We ran r²SCAN on RhSr<sub>2</sub>O<sub>5</sub> (Pna2<sub>1</sub>) and found that its E(lowest collinear) − E(spin spiral) is 1.6 meV per magnetic atom, its turn angle per unit length of the magnetic spiral is 205 ° per nm, its spin-spiral period is 18 angstrom and its angle away from parallel or antiparallel alignment for the spiral's nearest rotating spins is 78 deg. We ran r²SCAN on Au<sub>2</sub>Cu<sub>2</sub>Mn<sub>4</sub>N (I4/mmm) and found that its ρ<sub>calc</sub> is 10.25 g/cm^3, its energy relative to competing phases is 39 meV/atom, its cohesive energy is 3.91 eV per atom and its Fermi-level density of states is 0.36 per eV per atom. When NbAuSe<sub>4</sub> (P2<sub>1</sub>/c) (spin polarization neglected) is calculated with r²SCAN+rVV10, the volume is 22.5 Å^3/atom. When Y2MnCoSi2 (P21/m) is calculated with r²SCAN, the magnetic moment is 0.00 μB per atom. We ran r²SCAN on BeCN2 (R-3m) and found that its magnetic moment is 0.00 μB per atom. We ran r²SCAN on OsW (Pm-3m) and found that its magnetic moment is 0.00 μB per atom. When Ba2Ti5O9 (P4/mmm) is calculated with r²SCAN, the ΔE<sub>f</sub> is -3.14 eV per atom. When W2Ni3Si (P63/mmc) is calculated with r²SCAN, the calculated energy band gap is 0.00 eV. When Ni<sub>3</sub>CaGeO<sub>8</sub> (R-3m) is calculated with r²SCAN, the volume is 11.7 Å^3/atom. We ran HSE06 on Mn<sub>3</sub>Li<sub>8</sub>Ge<sub>4</sub>O<sub>15</sub> (Cm) and found that its ΔE<sub>f</sub> is -2.00 eV per atom. We ran r²SCAN on the (10-10) facet of VN (vanadium(III) nitride) (P6<sub>3</sub>/mmc) and found that its electron work function is 3.58 eV. When VN (Fm-3m) is measured, the work function is 3.56 eV. When the (131) facet of Hf<sub>2</sub>Si (dihafnium silicide) (Fddd) is calculated with r²SCAN, the surface formation energy is 2.28 J m⁻². When AlCu<sub>3</sub>As<sub>2</sub> (Amm2) is calculated with r²SCAN+rVV10, the volume is 16.4 Å^3/atom. When Ga<sub>3</sub>Fe<sub>2</sub> (P-3m1) is calculated with r²SCAN, the bulk elastic modulus is 108 GPa. When ZnBaSb<sub>2</sub>O<sub>5</sub> (P-1) is calculated with r²SCAN, the volume is 17.8 Å^3/atom. We ran PBEsol on a (010)-oriented SnCu<sub>3</sub> surface (Pmma) and found that its surface formation energy is 0.99 J m⁻². When LiNd2RuO6 (P21/c, no. 14) is calculated with r²SCAN, the ΔE<sub>f</sub> is -2.67 eV per atom. We ran r²SCAN+rVV10 on Ni<sub>4</sub>Ti<sub>2</sub>P<sub>3</sub> (P-3m1) and found that its ρ<sub>calc</sub> is 6.30 g/cm^3, its energy relative to competing phases is 139 meV/atom, its cohesive energy is 5.27 eV per atom and its Fermi-level density of states is 0.55 per eV per atom. We ran r²SCAN+rVV10 on Zn2SnO3(CO3) (P1) and found that its ΔE<sub>f</sub> is -1.66 eV per atom. We ran r²SCAN on Sc<sub>3</sub>TmO<sub>6</sub> (Ia-3) (remark: 4f moments left out) and found that its magnetic moment is 0.00 μB per atom. When NiMnSc<sub>6</sub> (R3m) is calculated with r²SCAN, the ρ<sub>calc</sub> is 3.69 g/cm^3, the energy relative to competing phases is 84 meV/atom, the cohesive energy is 4.08 eV per atom and the Fermi-level density of states is 0.85 per eV per atom. When CuSr<sub>4</sub>O<sub>5</sub> (P4<sub>2</sub>/mmc) is calculated with r²SCAN, the magnetic moment is 0.00 μB per atom. When NiCuCaTe<sub>3</sub> (P3m1) is calculated with r²SCAN, the ΔE<sub>f</sub> is -0.53 eV per atom. We ran PET-MAD, harmonic, on a structure that the potential relaxed and DFT didn't on Ti<sub>2</sub>CN<sub>4</sub> (Immm) and found that its lowest Γ-point optical phonon frequency from a machine-learned potential (negative if imaginary) is 178 cm-1, its ω<sub>max</sub>(Γ) (MLIP, no LO-TO splitting) is 2072 cm-1, its phonon ω<sub>min</sub> over cell-doubling q (ML potential, < 0 if imaginary) is 17 cm-1, its wavenumber of the largest imaginary mode from a machine-learned force field (written as negative, 0 if absent) is 0 cm-1, its maximum phonon frequency (machine-learning potential) is 2232 cm-1 and its first moment of the normalised phonon DOS from a machine-learned potential is 520 cm-1. We ran r²SCAN on Ca3Ru (Cmcm) and found that its volume is 35.5 Å^3/atom. When MnCN<sub>2</sub> (manganese(II) carbodiimide) (R-3m) is calculated with r²SCAN, the modulus of rigidity (G) is 32 GPa and the E is 88 GPa. When Cu<sub>3</sub>Lu<sub>5</sub>O<sub>12</sub> (P1) is calculated with r²SCAN+U, the calculated direct gap E<sub>g</sub>^dir is 0.49 eV. When Nb4Mo9N14 (P63/m) is calculated with r²SCAN, the ρ<sub>calc</sub> is 8.35 g/cm^3, the energy relative to competing phases is 39 meV/atom, the cohesive energy is 6.07 eV per atom and the Fermi-level density of states is 0.17 per eV per atom. We ran r²SCAN on In<sub>2</sub>YN<sub>3</sub> (P3m1) and found that its ρ<sub>calc</sub> is 6.54 g/cm^3, its energy relative to competing phases is 35 meV/atom, its cohesive energy is 4.57 eV per atom and its Fermi-level density of states is 0.10 per eV per atom. We ran r²SCAN on the (010) surface of Sr2Cu2O5 (Pbam) and found that its electron work function is 5.71 eV. We ran r²SCAN on ZrAl<sub>2</sub>NiN<sub>4</sub> (Pmn2<sub>1</sub>) and found that its μ<sub>0M</sub> is 0.00 T and its energy gain of the FM state over the most stable alternative spin configuration is -69 meV per magnetic atom. When Mo<sub>4</sub>Te<sub>3</sub> (P4/nmm) is calculated with r²SCAN+rVV10, the volume is 20.7 Å^3/atom.